DFT results

## Be4MgS5 [P21]
r2SCAN, of the electrons alone results
refractive index: 2.172
birefringence Δn: 0.019

## TeSeO4 [P21]
HSE06+D3, of the electrons alone, at long wavelengths results
refractive index: 2.109
birefringence Δn: 0.180